Calculated properties

bare Mo(110) surface versus the β-Si3N4(0001) surface with 6.0 OH per nm² and 6.0 NH per nm², initial uptake of MoCl5 after the inhibitor butanal (100 Pa; a layer with a one-molecule gap in each cell wherever it stays), precursor pressure at the surface 10 Pa by transition-state theory on r2SCAN+rVV10 (no better than guessing on published processes) (remark: this method missed its lab check on sticking probabilities; first steps on ideal surfaces, not a film's selectivity; the slab has a lower form; this approach missed its lab check on selectivity; uptake on Mo(110) is rough; uptake on hydroxylated Si3N4 may be too high) => decades of uptake selectivity, Mo(110) over hydroxylated Si3N4, at 400 °C 4.7